[r2SCAN] C3HfTi2 (P-3m1, no. 164), neutral carbon vacancy defect: net moment change per monovacancy (ΔM_vac) = 0.00 Bohr magnetons
[r2SCAN] AgCsTe2 (C2/m, no. 12), neutral silver vacancy defect: net moment change per monovacancy (ΔM_vac) = 0.00 Bohr magnetons
[r2SCAN+U] wolframite NiO4W, neutral nickel vacancy defect: net moment change per monovacancy (ΔM_vac) = 0.00 Bohr magnetons
[r2SCAN] Co2Dy2In (Cmmm, no. 65), neutral indium vacancy defect (remark: 4f moments left out): net moment change per monovacancy (ΔM_vac) = 0.17 Bohr magnetons
[r2SCAN] LiRu2Sc3 (P4/mmm, no. 123), neutral scandium vacancy defect: net moment change per monovacancy (ΔM_vac) = 0.00 Bohr magnetons
[r2SCAN] O3SbSm3 (C2/m, no. 12), neutral oxygen vacancy defect (remark: 4f moments left out): net moment change per monovacancy (ΔM_vac) = 0.00 Bohr magnetons
[r2SCAN] CHfNTi (R3m, no. 160), neutral nitrogen vacancy defect: net moment change per monovacancy (ΔM_vac) = 0.00 Bohr magnetons
[r2SCAN] double perovskite Ba2InNbO6, neutral oxygen vacancy defect: net moment change per monovacancy (ΔM_vac) = 0.00 Bohr magnetons
[r2SCAN] pyrochlore Mn2O7Sb2, neutral oxygen vacancy defect: net moment change per monovacancy (ΔM_vac) = 0.02 Bohr magnetons
[r2SCAN+rVV10] AlCdCuTe3 (C2221, no. 20), neutral copper vacancy defect: net moment change per monovacancy (ΔM_vac) = 0.00 Bohr magnetons
[HSE06] Y4Zr3O12 (P1), neutral O vacancy: net moment change per monovacancy (ΔM_vac) = 0.00 Bohr magnetons
[r2SCAN] Co5O8 (C2/m, no. 12), neutral oxygen vacancy defect: net moment change per monovacancy (ΔM_vac) = 0.93 Bohr magnetons